crystal  space group  functional  EFG V_zz (Rb) [×10²¹ V/m²]  EFG asymmetry parameter η at the Rb site  absolute value of eQV_zz/h at the rubidium nucleus [MHz]  maximum rubidium nuclear quadrupole resonance (NQR) frequency [MHz]  EFG V_zz (Tl) [×10²¹ V/m²]  EFG asymmetry parameter η at the Tl site
F8 Ga2 Rb1 Tl1  I-4, tetragonal  r2SCAN meta-GGA  -0.147  0.00  0.475  0.237  -0.22  0.00